Calculated properties

Task: estimate the ωB97M-V/SMD//B3LYP-D4 result for Si-Si bond cleavage in Si(SiH3)(OH)2-SiH3 (a cluster model of silicon) by HF in aqueous solution (explicit solvation by 6 further H2O, 1 mol dm⁻³ etchant, by an associative mechanism) (remark: this method missed its lab check; no saddle was found, so a constrained structure stands in for it).
Answer: ΔE_el(TS2, Si–Si cleavage) vs. separated reactants -8.6 kJ mol⁻¹

Q: What does ωB97M-V/SMD//B3LYP-D4 give for the wet chemical oxidation of the Cd-Se bond in CdSe (cluster model Cd(OH)(H2O)2-SeH) by aqueous H2O2 (stepwise oxidation mechanism, 3 additional explicit waters, etchant concentration 1 mol/L) (remark: this method missed its lab check; probably too high, as this functional overestimates saddles with a long O-O bond; includes the metal's uptake of water; the metal may hold too few waters)?
A: The second-TS electronic energy referenced to the separated reactants, Se-O forms, Cd-Se breaks, O-O breaks and H transfer is 42.1 kJ mol⁻¹.

Task: estimate the ωB97M-V/SMD//B3LYP-D4 result for the aqueous Ge(SiH3)2(OH)-SiH3 + NH2O⁻ reaction (Ge–Si cleavage, SiGe cluster model) (explicit solvation by 3 further H2O, 1 mol dm⁻³ etchant, by an associative mechanism) (remark: this method missed its lab check; no saddle was found, so a constrained structure stands in for it).
Answer: electronic energy of the germanium–silicon bond cleavage transition state (TS2) referenced to the infinitely separated reactants 25.4 kJ mol⁻¹

Q: What does ωB97M-V/SMD//B3LYP-D4 give for Zn-O bond cleavage in Zn(OH)(H2O)2-OZn(OH)(H2O)2 (a cluster model for In, Ga, Zn or Sn oxides such as IGZO or ITO) by H2PO4⁻ in aqueous solution (3 extra explicit H2O, [etchant] = 1 M, incoming ligand coordinates to the metal first) (remark: this method missed its lab check; includes the metal's uptake of water; the metal may hold too few waters; forms with a further bridge, which can be much lower, were left out)?
A: The E_el(TS2, H transfer) − E_el(separated reactants) is -104.0 kJ mol⁻¹ and the electronic energy change from the separated reactants to transition state 3 (Zn-O bond dissociation) is -98.8 kJ mol⁻¹.

Q: What does ωB97M-V/SMD//B3LYP-D4 give for scission of the hafnium–oxygen bond of Hf(OH)3-OZr(OH)3, a cluster model of doped or mixed HfO2, by HCl in water (microsolvated by 3 additional H2O, c(preassociated etchant) = 1 mol/L, entering ligand first adds to the metal center) (remark: this method missed its lab check; includes the metal's uptake of water; the metal may hold too few waters; forms with a further bridge, which can be much lower, were left out)?
A: The electronic energy of the hafnium–oxygen bond cleavage transition state (TS2) referenced to the infinitely separated reactants is -145.1 kJ mol⁻¹.